Calculations on Ge3 O8 Ti1 in P2 with PET-MAD-S 1.6 (machine-learned potential) yield an energy of mixing from GeO2 and TiO2 in the Pbcn structure of 11.92 meV/atom.